First-principles data

When Ba2HKO6W (P1, triclinic) is calculated with DFT (r2SCAN), the formation energy is -2.51 eV per atom.